PBEsol ΔSCF on r2SCAN+rVV10 geometries predicts that a Ru atom (in C7H5O2Ru; bonded to 7 C, and to 2 Ru of the surface) of reacted RuCpEt(CO)2 (split into C7H5O2Ru (on Ru) and C2H5 (on Ru)) on Ru(0001)-(2×2) with 0.25 ML of O in hcp sites (surface coverage 0.99 nm⁻²) (remark: its lab check passed, but had no case like this; other products may be lower; less sure for a transition metal in a compound) has a core-level Ru 3d5/2 binding energy (from the Fermi level, calibrated to one measured line) of 280.31 eV and a core-level Ru 3d5/2 binding-energy shift (relative to the substrate's own line) of 0.32 eV.